Mn substituting for Ir at the Σ5 (310)[001] symmetric tilt grain boundary in CsCl-type IrAl, one solute atom per 0.85 nm²
functional: r2SCAN meta-GGA
remark: not checked against measurements
segregation energy from a substitutional site in bulk IrAl (negative if bound) (most stable site): -0.17 eV